Simulation summary

We ran r2SCAN on wurtzite CdSe (P63mc) with Al on 6.25% of the Cd sites (1.1×10²¹ cm⁻³) (periodic array of neutral dopants, at the undoped r2SCAN+rVV10 lattice, no spin-orbit coupling) (remark: the same calculation in HSE06 missed its lab check) and found that its calculated ΔE_g on doping (host-like band edges) is -0.086 eV. We ran r2SCAN on Si3Ge in the P-4m2 structure with 1.56% substitution of Ge by N (1.9×10²⁰ cm⁻³) (chemically ordered alloy, neutral supercell dopants, host r2SCAN lattice constants, m site symmetry, SOC neglected) (remark: not checked against measurements; another form is close in energy, and other methods may prefer it; other states lie between the host-like edges) and found that its calculated ΔE_g on doping (host-like band edges) is -0.003 eV. We ran TASK on r²SCAN geometries on boron-doped diamond (Fd-3m, 3.12% of C sites substituted, 5.5×10²¹ cm⁻³) (periodic dopants in the neutral charge state, lattice vectors of the r2SCAN-relaxed undoped host, spin-orbit effects omitted) (remark: the same calculation in HSE06 missed its lab check) and found that its calculated ΔE_g on doping (host-like band edges) is -0.135 eV. When I:CdS in the wurtzite (P6₃mc) phase at [I] = 1.2×10²¹ cm⁻³ (6.25% of the S sites) (periodic dopant array, charge state q = 0, cell fixed to the undoped r2SCAN+rVV10 lattice, no SOC) is calculated with r2SCAN (remark: the same calculation in HSE06 missed its lab check), the calculated ΔE_g on doping (host-like band edges) is -0.036 eV.